Computed values

r²SCAN+rVV10 predicts that RbNbO2Cl2 in P21/m has a cell volume per atom of 21.1 Å³ per atom.
r²SCAN, of the electrons alone, at long wavelengths gives RbIBrCl in Pnma a linear birefringence of 0.537 and a refraction index of 1.938.